{"formula": "Sr6Ga2O8(NH2)F (112) surface", "sg": "C2", "xc": "r2SCAN meta-GGA", "remark": "may be polar", "surface energy [J/m2]": 0.87}
{"formula": "Rb8WMo8Sb6TeO48 (101) surface", "sg": "P1", "xc": "r2SCAN meta-GGA", "remark": "may be polar", "surface energy [J/m2]": 0.71}
{"formula": "Sc2Ti2O7", "sg": "Fd-3m", "case": "(331) surface", "xc": "r2SCAN meta-GGA", "remark": "perhaps lowered by a distortion", "surface energy [J/m2]": 0.97}
{"formula": "La6(NH2)2As5 (001) surface", "sg": "C2/m", "xc": "r²SCAN+D4", "surface energy [J/m2]": 0.12}
{"formula": "FeCo3Ga4", "sg": "Im-3m", "case": "(211) surface", "xc": "r2SCAN meta-GGA", "surface energy [J/m2]": 1.79}
{"formula": "Cd16PdTe16 (100) surface", "sg": "I-43m", "xc": "r2SCAN meta-GGA", "surface energy [J/m2]": 0.60}
{"formula": "Gd2Sn2O7 (331) surface", "sg": "Fd-3m", "xc": "r2SCAN meta-GGA", "remark": "may be polar", "surface energy [J/m2]": 1.55}
{"formula": "H2SiCO", "sg": "P-62m", "case": "(10-10) surface", "xc": "r²SCAN+rVV10", "surface energy [J/m2]": 0.10}
{"formula": "BaNb2O6 (10-11) surface", "sg": "P-3", "xc": "r2SCAN meta-GGA", "surface energy [J/m2]": 0.64}
{"formula": "RbMnZnAs2", "sg": "Cccm", "case": "(010) surface", "xc": "r2SCAN meta-GGA", "surface energy [J/m2]": 0.31}
{"formula": "Tb2CdTe4 (100) surface", "sg": "Fd-3m", "xc": "r2SCAN meta-GGA", "surface energy [J/m2]": 0.43}
{"formula": "Hf2RhPdSnAs", "sg": "R3m", "case": "(02-21) surface", "xc": "r2SCAN meta-GGA", "remark": "may be polar", "surface energy [J/m2]": 1.94}
{"formula": "ZnIn2GeN4 (101) surface", "sg": "I-42m", "xc": "r2SCAN meta-GGA", "surface energy [J/m2]": 1.94}
{"formula": "ScInO3", "sg": "R3c", "case": "(01-12) surface", "xc": "r2SCAN meta-GGA", "surface energy [J/m2]": 1.34}
{"formula": "Ti3Sn2C2 (0001) surface", "sg": "R-3m", "xc": "r2SCAN meta-GGA", "surface energy [J/m2]": 0.46}
{"formula": "RbBa2Pt8 (001) surface", "sg": "Cm", "xc": "r2SCAN meta-GGA", "surface energy [J/m2]": 0.59}
{"formula": "BaPdAs (11-24) surface", "sg": "P6_3/mmc", "xc": "r2SCAN meta-GGA", "surface energy [J/m2]": 0.76}
{"formula": "Zn9In(CN2)10 (1-10) surface", "sg": "P1", "xc": "r2SCAN meta-GGA", "remark": "may be polar", "surface energy [J/m2]": 0.42}
{"formula": "Tm2BeO4", "sg": "Pnma", "case": "(110) surface", "xc": "r2SCAN meta-GGA", "surface energy [J/m2]": 1.27}
{"formula": "NaBa5GeBiO2 (100) surface", "sg": "Pnnm", "xc": "r2SCAN meta-GGA", "remark": "perhaps lowered by a distortion", "surface energy [J/m2]": 0.64}
{"formula": "CuAl2-type FeSn2 (112) surface", "xc": "r2SCAN meta-GGA", "surface energy [J/m2]": 0.82}
{"formula": "Ti2TcAl", "sg": "Cmcm", "case": "(221) surface", "xc": "r2SCAN meta-GGA", "surface energy [J/m2]": 2.38}
{"formula": "ordered Hf1.5Zr2.5N (021) surface", "sg": "Ibam", "xc": "r2SCAN meta-GGA", "surface energy [J/m2]": 1.57}
{"formula": "MnTi2O4 (311) surface", "sg": "Fd-3m", "xc": "r2SCAN meta-GGA", "surface energy [J/m2]": 1.32}